[LAK on r2SCAN geometries] am-InGaZnO4, In atom (bonded to 6 O at 2.10 to 2.43 Å) (the lower in coupling of 2 such), defect-free, quenched sample 6 (remark: such values missed their lab check, which had only other elements; a learned potential made the glass): quadrupole coupling C_Q of ¹¹⁵In = -166 MHz